Within r2SCAN+rVV10, Rb4BiNp3Te8 in R-3m is found to have a conduction-band effective mass of 0.67 m0.

Within DFT (r2SCAN), Rb2Zn3PdF12 in R-3m is found to have a conduction-band effective mass of 7.20 m0.

Within DFT (r2SCAN), HfZrNi2Sn2 in Pm is found to have a conduction-band effective mass of 0.59 m0.

Within r2SCAN+rVV10, RbLuMgSe3 in Cmcm is found to have a conduction-band effective mass of 0.51 m0.

Na2Rh2SnO6 in C2/m was studied in DFT (r2SCAN), where its conduction-band effective mass equals 2.20 m0.

Within DFT (r2SCAN), InAs3O9 in Cc is found to have a conduction-band effective mass of 0.48 m0.

C12H16Br2MnN8 in C2/c was studied in r2SCAN+rVV10, where its conduction-band effective mass equals 4.80 m0.

MgMnAu2O6 in C2/c was studied in r2SCAN+U, where its conduction-band effective mass equals 3.50 m0.

Within DFT (r2SCAN), FrClF3 in I4/mmm is found to have a conduction-band effective mass of 4.20 m0.

Within r2SCAN+rVV10, LaZnInSe3 in Cmcm is found to have a conduction-band effective mass of 0.41 m0.

TaFeAs in F-43m was studied in DFT (r2SCAN), where its conduction-band effective mass equals 0.35 m0.

Within DFT (r2SCAN), Rb2HPO4·2H2O in P21/c is found to have a conduction-band effective mass of 0.49 m0.

Within DFT (r2SCAN), Fr3LaSb2O6 in P-3m1 is found to have a conduction-band effective mass of 2.10 m0.

Within r2SCAN+rVV10, SiAs4Se8 in F-43m is found to have a conduction-band effective mass of 0.23 m0.

PbBi4S7 in Cm was studied in r2SCAN+rVV10, where its conduction-band effective mass equals 0.24 m0.

Within DFT (r2SCAN), CuGa2AsSe2 in I-4m2 is found to have a conduction-band effective mass of 0.06 m0.

Within DFT (r2SCAN), NaAlCr2O8 in C2/m is found to have a conduction-band effective mass of 3.20 m0.

V3SIBr6 in Cm was studied in r2SCAN+U+rVV10, where its conduction-band effective mass equals 4.30 m0.

Cd(OH)Br in P63mc was studied in r2SCAN+rVV10, where its conduction-band effective mass equals 0.28 m0.

Within hybrid DFT (HSE06), Ag2MnO2(PO4) in C2/m is found to have a conduction-band effective mass of 1.70 m0.

Within r2SCAN+U, FeAuO3 in C2/m is found to have a conduction-band effective mass of 1.10 m0.

Within DFT (r2SCAN), SrPdRhO6 in P312 is found to have a conduction-band effective mass of 16.00 m0.

Within r2SCAN+rVV10, GaUI6 in C2/m is found to have a conduction-band effective mass of 1.90 m0.

AgCoO3 in P-1 was studied in r2SCAN+U, where its conduction-band effective mass equals 1.90 m0.

LiScCl4 in P2/m was studied in r2SCAN+rVV10, where its conduction-band effective mass equals 1.90 m0.

Zn2FeV3O11 in P-1 was studied in r2SCAN+U, where its conduction-band effective mass equals 39.00 m0.

Within DFT (r2SCAN), GeO2 in C2 is found to have a conduction-band effective mass of 0.48 m0.

Within r2SCAN+rVV10, Rb3LaCe2Te6 in C2/m is found to have a conduction-band effective mass of 25.00 m0.

Rb2Co(SeO4)2·6H2O Tutton's salt was studied in r2SCAN+U, where its conduction-band effective mass equals 0.63 m0.

Within r2SCAN+rVV10, RbY5Se8 in C2/m is found to have a conduction-band effective mass of 0.63 m0.

NdDyH2I4 in P-6m2 was studied in r2SCAN+rVV10, where its conduction-band effective mass equals 1.00 m0.

Within r2SCAN+U, Na2Mn3Cl8 in R-3m is found to have a conduction-band effective mass of 3.00 m0.